Crystal	Symmetry	System	Functional	Result
Hf3O	R32, no. 155	-	r2SCAN	calculated fundamental gap including spin–orbit effects 0.00 eV
Ca3Cu2Zn2P4	P-3m1, no. 164	-	r2SCAN	Cu–P nearest-neighbor distance 2.32 Å; Zn–P nearest-neighbor distance 2.42 Å; Ca–P nearest-neighbor distance 2.93 Å
Cs4Dy3HoSe8	R-3m	-	r2SCAN+rVV10	formation energy per atom -2.04 eV/atom
Bi3InTa4O16	P1, no. 1	-	HSE06	calculated direct band gap 4.31 eV; calculated fundamental gap including spin–orbit effects 3.85 eV; calculated lowest direct energy gap with spin–orbit effects 3.93 eV
Cs2LiPuI6	C2/m, no. 12	-	r2SCAN+rVV10 shifted to the HSE06 gap	direct absorption edge (α = 1 μm⁻¹) 3.31 eV; calculated E_onset − E_g 0.19 eV; direct absorption edge (α = 10 μm⁻¹) 5.24 eV; absorption coefficient at 589 nm from direct transitions 0.00 per μm; ideal solar cell efficiency for a 0.5 μm thick absorber with direct absorption only 0.5 %
Sc2CuIn	Fm-3m	-	r2SCAN	Sc–Cu nearest-neighbor distance 2.96 Å; Sc–In nearest-neighbor distance 2.96 Å
K2Li2ZrO4	C2/m, no. 12	-	r2SCAN	density of states effective mass for electrons 1.9 m_0; effective conduction band density of states (300 K) 6.6e+19 cm^-3; energy distance from the lowest conduction band to the next 1.03 eV; effective mass of holes 3.8 m_0; hole DOS effective mass 4.8 m_0; effective DOS N_v (T = 300 K) 2.6e+20 cm^-3
Ni3(O2)4	R-3, no. 148	-	r2SCAN+U	g(E_F) 0.32 per eV per atom
Ag3SF	P2_1/c, no. 14	-	r2SCAN shifted to the HSE06 gap	calculated E_onset − E_g 0.45 eV; direct absorption edge (α = 10 μm⁻¹) 1.96 eV; absorption coefficient at 589 nm from direct transitions 15 per μm; ideal solar cell efficiency for a 0.5 μm thick absorber with direct absorption only 20.6 %
Ba2Pd6BiSb	C2/m, no. 12	121Sb Mössbauer spectroscopy	r2SCAN+rVV10	Sb isomer shift relative to InSb 2.33 mm/s; e²qQ for Sb -4.74 mm/s; V_zz at the Sb nucleus 10.8 ×10²¹ V/m²; η of the EFG at Sb 0.01
Sc3Cr2Mn7	C2	-	r2SCAN	net magnetic moment μ 0.00 μ_B/atom
K2PaNp2Se6	C2/m	-	r2SCAN+rVV10 shifted to the HSE06 gap	index of refraction at 589 nm for light polarized perpendicular to the ab-plane 2.18; real part of the refractive index at 589 nm with the electric field 34° off the a axis 2.69; n(589 nm) at 34° from the b axis 2.78
ordered Mn3Ge0.5Si0.5	Amm2, no. 38	-	r2SCAN	saturation magnetization 0.55 T; P(E_F) -22 %
C15H22O2	C2, no. 5	-	r2SCAN+rVV10	volume 8.1 Å^3/atom
Ti5Nb2Mo4	P-1, no. 2	-	r2SCAN	volume 16.5 Å^3/atom
CrOCl	Pmmn, no. 59	-	r2SCAN+U+rVV10	saturation magnetization 0.74 T